When Zr2Si (dizirconium silicide) in I4/mcm, tetragonal ((001) top surface, current along [100], single crystal with fully diffuse surfaces) is calculated with r2SCAN + a Boltzmann size-effect model (remark: not checked against measurements; its bulk resistivity comes from a calculation that missed its lab check), the thin-film resistivity at 295 K (5 nm thick) is 58.7 μΩ cm, the thin-film resistivity at 295 K (10 nm thick) is 45.9 μΩ cm and the thin-film resistivity at 295 K (20 nm thick) is 38.6 μΩ cm.

When B2 rhodium aluminide (averaged over orientations, single crystal with fully diffuse surfaces) is calculated with r2SCAN + a Boltzmann size-effect model (remark: not checked against measurements; its bulk resistivity comes from a calculation that missed its lab check), the thin-film resistivity at 295 K (5 nm thick) is 19.6 μΩ cm, the thin-film resistivity at 295 K (10 nm thick) is 12.8 μΩ cm, the thin-film resistivity at 295 K (20 nm thick) is 8.91 μΩ cm and the thin-film resistivity at 295 K (50 nm thick) is 6.19 μΩ cm.

When SrPd5 in P6/mmm, hexagonal ((10-10) top surface, current in that plane and perpendicular to [0001], single crystal with fully diffuse surfaces) is calculated with r2SCAN + a Boltzmann size-effect model (remark: not checked against measurements; its bulk resistivity comes from a calculation that missed its lab check), the thin-film resistivity at 295 K (5 nm thick) is 37.0 μΩ cm, the thin-film resistivity at 295 K (10 nm thick) is 29.8 μΩ cm and the thin-film resistivity at 295 K (20 nm thick) is 25.8 μΩ cm.

When L21 Ni2ZnGe ((001) top surface, current in that plane and perpendicular to [110], single crystal with fully diffuse surfaces) is calculated with r2SCAN + a Boltzmann size-effect model (remark: not checked against measurements; its bulk resistivity comes from a calculation that missed its lab check), the thin-film resistivity at 295 K (5 nm thick) is 24.8 μΩ cm, the thin-film resistivity at 295 K (10 nm thick) is 19.6 μΩ cm and the thin-film resistivity at 295 K (20 nm thick) is 16.8 μΩ cm.

We ran r2SCAN + a Boltzmann size-effect model on B2 IrAl in Pm-3m ((110) top surface, current in that plane and perpendicular to [001], single crystal with fully diffuse surfaces) (remark: not checked against measurements; its bulk resistivity comes from a calculation that missed its lab check) and found that its thin-film resistivity at 295 K (5 nm thick) is 22.8 μΩ cm, its thin-film resistivity at 295 K (10 nm thick) is 15.1 μΩ cm and its thin-film resistivity at 295 K (20 nm thick) is 10.4 μΩ cm.

We ran r2SCAN + a Boltzmann size-effect model on Pd5ZnP in P4/mmm, tetragonal ((111) top surface, current along [1-10], single crystal with fully diffuse surfaces) (remark: not checked against measurements; its bulk resistivity comes from a calculation that missed its lab check) and found that its thin-film resistivity at 295 K (5 nm thick) is 34.3 μΩ cm, its thin-film resistivity at 295 K (10 nm thick) is 23.8 μΩ cm and its thin-film resistivity at 295 K (20 nm thick) is 18.2 μΩ cm.

When CaNi2Si2 in I4/mmm, tetragonal ((100) top surface, current along [010], single crystal with fully diffuse surfaces) is calculated with r2SCAN + a Boltzmann size-effect model (remark: not checked against measurements; its bulk resistivity comes from a calculation that missed its lab check), the thin-film resistivity at 295 K (5 nm thick) is 23.4 μΩ cm, the thin-film resistivity at 295 K (10 nm thick) is 18.4 μΩ cm and the thin-film resistivity at 295 K (20 nm thick) is 15.8 μΩ cm.

When AlB2-type vanadium diboride in P6/mmm, hexagonal ((0001) top surface, current along [11-20], single crystal with fully diffuse surfaces) is calculated with r2SCAN + a Boltzmann size-effect model (remark: not checked against measurements; its bulk resistivity comes from a calculation that missed its lab check), the thin-film resistivity at 295 K (5 nm thick) is 19.1 μΩ cm, the thin-film resistivity at 295 K (10 nm thick) is 14.0 μΩ cm and the thin-film resistivity at 295 K (20 nm thick) is 11.3 μΩ cm.

When Rh2Si in Pnma, orthorhombic ((101) top surface, current along [010], single crystal with fully diffuse surfaces) is calculated with r2SCAN + a Boltzmann size-effect model (remark: not checked against measurements; its bulk resistivity comes from a calculation that missed its lab check), the thin-film resistivity at 295 K (5 nm thick) is 82.6 μΩ cm, the thin-film resistivity at 295 K (10 nm thick) is 72.6 μΩ cm and the thin-film resistivity at 295 K (20 nm thick) is 67.8 μΩ cm.

We ran r2SCAN + a Boltzmann size-effect model on MoPt in Pmma, orthorhombic ((111) top surface, current in that plane and perpendicular to [1-10], single crystal with fully diffuse surfaces) (remark: not checked against measurements; its bulk resistivity comes from a calculation that missed its lab check) and found that its thin-film resistivity at 295 K (5 nm thick) is 49.9 μΩ cm, its thin-film resistivity at 295 K (10 nm thick) is 39.7 μΩ cm and its thin-film resistivity at 295 K (20 nm thick) is 34.3 μΩ cm.

We ran PBEsol + a Boltzmann size-effect model on B33 ZrAl (averaged over orientations, single crystal with fully diffuse surfaces) (remark: not checked against measurements; its bulk resistivity comes from a calculation that missed its lab check) and found that its thin-film resistivity at 295 K (5 nm thick) is 61.3 μΩ cm, its thin-film resistivity at 295 K (10 nm thick) is 51.8 μΩ cm, its thin-film resistivity at 295 K (20 nm thick) is 47.2 μΩ cm and its thin-film resistivity at 295 K (50 nm thick) is 44.7 μΩ cm.

When NiAs-type NiBi in P63/mmc (averaged over orientations, single crystal with fully diffuse surfaces) is calculated with r2SCAN + a Boltzmann size-effect model (remark: not checked against measurements; its bulk resistivity comes from a calculation that missed its lab check), the thin-film resistivity at 295 K (5 nm thick) is 19.4 μΩ cm, the thin-film resistivity at 295 K (10 nm thick) is 14.9 μΩ cm, the thin-film resistivity at 295 K (20 nm thick) is 12.5 μΩ cm and the thin-film resistivity at 295 K (50 nm thick) is 11.1 μΩ cm.

We ran r2SCAN + a Boltzmann size-effect model on Heusler ScCu2In in Fm-3m, cubic ((001) top surface, current in that plane and perpendicular to [110], single crystal with fully diffuse surfaces) (remark: not checked against measurements; its bulk resistivity comes from a calculation that missed its lab check) and found that its thin-film resistivity at 295 K (5 nm thick) is 24.0 μΩ cm, its thin-film resistivity at 295 K (10 nm thick) is 19.2 μΩ cm and its thin-film resistivity at 295 K (20 nm thick) is 16.6 μΩ cm.

When ScCu2 in I4/mmm, tetragonal (averaged over orientations, single crystal with fully diffuse surfaces) is calculated with r2SCAN + a Boltzmann size-effect model (remark: not checked against measurements; its bulk resistivity comes from a calculation that missed its lab check), the thin-film resistivity at 295 K (5 nm thick) is 26.6 μΩ cm, the thin-film resistivity at 295 K (10 nm thick) is 19.9 μΩ cm, the thin-film resistivity at 295 K (20 nm thick) is 16.2 μΩ cm and the thin-film resistivity at 295 K (50 nm thick) is 14.0 μΩ cm.

When CaNi2P2 in I4/mmm ((110) top surface, current in that plane and perpendicular to [1-11], single crystal with fully diffuse surfaces) is calculated with r2SCAN + a Boltzmann size-effect model (remark: not checked against measurements; its bulk resistivity comes from a calculation that missed its lab check), the thin-film resistivity at 295 K (5 nm thick) is 27.8 μΩ cm, the thin-film resistivity at 295 K (10 nm thick) is 21.8 μΩ cm and the thin-film resistivity at 295 K (20 nm thick) is 18.6 μΩ cm.

We ran PBEsol + a Boltzmann size-effect model on B2 OsAl (averaged over orientations, single crystal with fully diffuse surfaces) (remark: not checked against measurements; its bulk resistivity comes from a calculation that missed its lab check) and found that its thin-film resistivity at 295 K (5 nm thick) is 11.7 μΩ cm, its thin-film resistivity at 295 K (10 nm thick) is 8.95 μΩ cm, its thin-film resistivity at 295 K (20 nm thick) is 7.50 μΩ cm and its thin-film resistivity at 295 K (50 nm thick) is 6.66 μΩ cm.

When C49 titanium disilicide in Cmcm, orthorhombic ((100) top surface, current in that plane and perpendicular to [001], single crystal with fully diffuse surfaces) is calculated with r2SCAN + a Boltzmann size-effect model (remark: not checked against measurements; its bulk resistivity comes from a calculation that missed its lab check), the thin-film resistivity at 295 K (5 nm thick) is 79.6 μΩ cm, the thin-film resistivity at 295 K (10 nm thick) is 59.1 μΩ cm and the thin-film resistivity at 295 K (20 nm thick) is 47.8 μΩ cm.

We ran r2SCAN + a Boltzmann size-effect model on Ni5Ga3 in Cmmm (averaged over orientations, single crystal with fully diffuse surfaces, with the a axis shorter than b) (remark: not checked against measurements; its bulk resistivity comes from a calculation that missed its lab check) and found that its thin-film resistivity at 295 K (5 nm thick) is 26.5 μΩ cm, its thin-film resistivity at 295 K (10 nm thick) is 20.2 μΩ cm, its thin-film resistivity at 295 K (20 nm thick) is 16.8 μΩ cm and its thin-film resistivity at 295 K (50 nm thick) is 14.8 μΩ cm.

When LiRhGa2 in Fm-3m (averaged over orientations, single crystal with fully diffuse surfaces) is calculated with r2SCAN + a Boltzmann size-effect model (remark: not checked against measurements; its bulk resistivity comes from a calculation that missed its lab check), the thin-film resistivity at 295 K (5 nm thick) is 24.4 μΩ cm, the thin-film resistivity at 295 K (10 nm thick) is 20.3 μΩ cm, the thin-film resistivity at 295 K (20 nm thick) is 18.3 μΩ cm and the thin-film resistivity at 295 K (50 nm thick) is 17.2 μΩ cm.

When FeB-type titanium monosilicide (averaged over orientations, single crystal with fully diffuse surfaces) is calculated with RPBE + a Boltzmann size-effect model (remark: not checked against measurements; its bulk resistivity comes from a calculation that missed its lab check), the thin-film resistivity at 295 K (5 nm thick) is 50.8 μΩ cm, the thin-film resistivity at 295 K (10 nm thick) is 37.2 μΩ cm, the thin-film resistivity at 295 K (20 nm thick) is 29.7 μΩ cm and the thin-film resistivity at 295 K (50 nm thick) is 25.0 μΩ cm.

When L12 ZrIr3 (averaged over orientations, single crystal with fully diffuse surfaces) is calculated with r2SCAN + spin-orbit coupling + a Boltzmann size-effect model (remark: not checked against measurements; its bulk resistivity comes from a calculation that missed its lab check), the thin-film resistivity at 295 K (5 nm thick) is 20.6 μΩ cm, the thin-film resistivity at 295 K (10 nm thick) is 16.3 μΩ cm, the thin-film resistivity at 295 K (20 nm thick) is 13.9 μΩ cm and the thin-film resistivity at 295 K (50 nm thick) is 12.5 μΩ cm.

We ran RPBE + a Boltzmann size-effect model on Ca2MgPt2 in Immm, orthorhombic (averaged over orientations, single crystal with fully diffuse surfaces) (remark: not checked against measurements; its bulk resistivity comes from a calculation that missed its lab check) and found that its thin-film resistivity at 295 K (5 nm thick) is 24.5 μΩ cm, its thin-film resistivity at 295 K (10 nm thick) is 17.3 μΩ cm, its thin-film resistivity at 295 K (20 nm thick) is 13.4 μΩ cm and its thin-film resistivity at 295 K (50 nm thick) is 10.8 μΩ cm.

We ran r2SCAN + a Boltzmann size-effect model on Zr4Al3 in P6/mmm, hexagonal ((10-11) top surface, current along [-12-10], single crystal with fully diffuse surfaces) (remark: not checked against measurements; its bulk resistivity comes from a calculation that missed its lab check) and found that its thin-film resistivity at 295 K (5 nm thick) is 51.6 μΩ cm, its thin-film resistivity at 295 K (10 nm thick) is 40.6 μΩ cm and its thin-film resistivity at 295 K (20 nm thick) is 34.9 μΩ cm.

When Pd2B in Pnnm, orthorhombic ((111) top surface, current along [10-1], single crystal with fully diffuse surfaces) is calculated with r2SCAN + a Boltzmann size-effect model (remark: not checked against measurements; its bulk resistivity comes from a calculation that missed its lab check), the thin-film resistivity at 295 K (5 nm thick) is 28.5 μΩ cm, the thin-film resistivity at 295 K (10 nm thick) is 21.6 μΩ cm and the thin-film resistivity at 295 K (20 nm thick) is 17.7 μΩ cm.

We ran r2SCAN + a Boltzmann size-effect model on HfIr3 in Pm-3m, cubic ((111) top surface, current along [10-1], single crystal with fully diffuse surfaces) (remark: not checked against measurements; its bulk resistivity comes from a calculation that missed its lab check) and found that its thin-film resistivity at 295 K (5 nm thick) is 19.1 μΩ cm, its thin-film resistivity at 295 K (10 nm thick) is 15.0 μΩ cm and its thin-film resistivity at 295 K (20 nm thick) is 12.7 μΩ cm.

When LuNi2Si2 in I4/mmm, tetragonal ((111) top surface, current in that plane and perpendicular to [1-10], single crystal with fully diffuse surfaces) is calculated with r2SCAN + a Boltzmann size-effect model (remark: not checked against measurements; its bulk resistivity comes from a calculation that missed its lab check), the thin-film resistivity at 295 K (5 nm thick) is 18.9 μΩ cm, the thin-film resistivity at 295 K (10 nm thick) is 15.5 μΩ cm and the thin-film resistivity at 295 K (20 nm thick) is 13.7 μΩ cm.

We ran r2SCAN + a Boltzmann size-effect model on ZrAu3 in Pmmn, orthorhombic ((101) top surface, current in that plane and perpendicular to [010], single crystal with fully diffuse surfaces, with the a axis shorter than b) (remark: not checked against measurements; its bulk resistivity comes from a calculation that missed its lab check) and found that its thin-film resistivity at 295 K (5 nm thick) is 58.7 μΩ cm, its thin-film resistivity at 295 K (10 nm thick) is 47.6 μΩ cm and its thin-film resistivity at 295 K (20 nm thick) is 42.2 μΩ cm.

When tetragonal TaNi3 ((001) top surface, current along [100], single crystal with fully diffuse surfaces) is calculated with r2SCAN + a Boltzmann size-effect model (remark: not checked against measurements; its bulk resistivity comes from a calculation that missed its lab check), the thin-film resistivity at 295 K (5 nm thick) is 18.4 μΩ cm, the thin-film resistivity at 295 K (10 nm thick) is 14.0 μΩ cm and the thin-film resistivity at 295 K (20 nm thick) is 11.5 μΩ cm.

We ran r2SCAN + a Boltzmann size-effect model on Pd5AgP in P4/mmm ((111) top surface, current in that plane and perpendicular to [1-10], single crystal with fully diffuse surfaces) (remark: not checked against measurements; its bulk resistivity comes from a calculation that missed its lab check) and found that its thin-film resistivity at 295 K (5 nm thick) is 23.1 μΩ cm, its thin-film resistivity at 295 K (10 nm thick) is 16.9 μΩ cm and its thin-film resistivity at 295 K (20 nm thick) is 13.6 μΩ cm.

We ran r2SCAN + a Boltzmann size-effect model on Cu3Ti-type Cu3Sn ((010) top surface, current in that plane and perpendicular to [100], single crystal with fully diffuse surfaces, with the a axis shorter than b) (remark: not checked against measurements; its bulk resistivity comes from a calculation that missed its lab check) and found that its thin-film resistivity at 295 K (5 nm thick) is 18.8 μΩ cm, its thin-film resistivity at 295 K (10 nm thick) is 13.0 μΩ cm and its thin-film resistivity at 295 K (20 nm thick) is 9.80 μΩ cm.

When hexagonal tungsten monocarbide (averaged over orientations, single crystal with fully diffuse surfaces) is calculated with r2SCAN + spin-orbit coupling + a Boltzmann size-effect model (remark: not checked against measurements; its bulk resistivity comes from a calculation that missed its lab check), the thin-film resistivity at 295 K (5 nm thick) is 44.5 μΩ cm, the thin-film resistivity at 295 K (10 nm thick) is 31.0 μΩ cm, the thin-film resistivity at 295 K (20 nm thick) is 23.3 μΩ cm and the thin-film resistivity at 295 K (50 nm thick) is 18.3 μΩ cm.

When L10 PtCd ((101) top surface, current along [010], single crystal with fully diffuse surfaces) is calculated with r2SCAN + a Boltzmann size-effect model (remark: not checked against measurements; its bulk resistivity comes from a calculation that missed its lab check), the thin-film resistivity at 295 K (5 nm thick) is 15.6 μΩ cm, the thin-film resistivity at 295 K (10 nm thick) is 10.8 μΩ cm and the thin-film resistivity at 295 K (20 nm thick) is 7.90 μΩ cm.